| Compound | Case | Functional | Remark | Base-10 logarithm of the uptake rate on Mo(110) relative to Si$_{3}$N$_{4}$ at 350 °C |
|---|---|---|---|---|
| bare Mo(110) surface versus an amorphous Si$_{3}$N$_{4}$ surface with 4.3 NH$_{2}$ per nm² and 4.3 NH per nm² | initial uptake of Mo(CO)6 after the inhibitor methanesulfonic acid (100 Pa; a layer with a one-molecule gap in each cell wherever it stays), precursor supplied at 10 Pa | transition-state theory on optB88-vdW//r²SCAN+rVV10 (no better than guessing on published processes) | r2SCAN+rVV10 missed its lab check on sticking probabilities; first steps on ideal surfaces, not a film's selectivity; one patch of a glass that a learned potential made; the slab has a lower form; this approach missed its lab check on selectivity; uptake on Mo(110) may be too low; uptake on Si3N4 may be too high | -1.1 |